Computed values

r2SCAN run on Li7VAs4 [C2/c] finished: distance between the nearest vanadium and arsenic atoms = 2.36 Å, distance between the nearest lithium and arsenic atoms = 2.53 Å
r2SCAN run on Y3Cu4Ge2Si2 [Immm] finished: dip position in the reflection spectrum = 550 nm, reflectance R(λ_dip) = 45 %
r2SCAN+rVV10 run on Cs3Rb2TlCl6 [C2/m] finished: hole mass along the b-axis = 2.4 mₑ, mh* (∥ c) = 2.5 mₑ
r2SCAN run on NaAuGe [Imm2] finished: mean Bader charge on sodium atoms = 0.83 e, mean Bader charge on gold atoms = -0.80 e, mean Bader charge on germanium atoms = -0.03 e
HSE06 run on Zn2MnTa2O8 [C2/c] finished: calculated Eg (direct) = 4.23 eV, calculated band gap including spin-orbit coupling = 4.18 eV
r2SCAN run on Ca3RhCu3 [C2/m] finished: average Bader volume per Ca atom = 15.2 Å3, average Bader volume per Rh atom = 26.4 Å3, average Bader volume per Cu atom = 25.7 Å3
r2SCAN run on ZrTi5Ga3 [P6_3/mcm] finished: (ρλ)_max (worst transport axis) = 41.2 ×10⁻¹⁶ Ω m²
r2SCAN run on YB12 [Fm-3m] finished: ε2^inter(3 eV) = 9.3, ε2^inter(5 eV) = 7.5